Simulation summary

FeCoPtNi [Pmmm] was studied in PBEsol, where its atomic volume equals 11.9 Å3/atom.